rhodium cluster (n = 5) on a bare monoclinic-phase WO3(001) substrate, no chemical reaction with the support by r2SCAN+rVV10 (remark: this method missed its lab check; may include a change of the surface itself; the program warned about an electronic state; the flat form isn't level) → energy difference between heaped or upright and flat-lying structures (former minus latter) -1.50 eV
Ru_5 cluster on β-Si3N4(10-10) with 4.5 NH2 and 4.5 NH groups per nm², no chemical reaction with the support by r2SCAN+rVV10 (remark: this method missed its lab check; may include a change of the surface itself; an atom lies within the surface; rests on an intact structure that is metastable against reacting with the surface; the flat form isn't level) → energy difference between heaped or upright and flat-lying structures (former minus latter) -1.53 eV
Re ad-cluster of 3 atoms on Cu(100), no chemical reaction with the support by GGA-PBEsol (remark: the same calculation in r2SCAN+rVV10 missed its lab check) → energy difference between heaped or upright and flat-lying structures (former minus latter) 0.98 eV
supported Au_4 cluster on bare InP(110), no chemical reaction with the support by HSE06+D3(BJ)//r2SCAN+rVV10 (remark: the same calculation in r2SCAN+rVV10 missed its lab check; rests on an intact structure that is metastable against reacting with the surface; the flat form isn't level) → energy difference between heaped or upright and flat-lying structures (former minus latter) 0.76 eV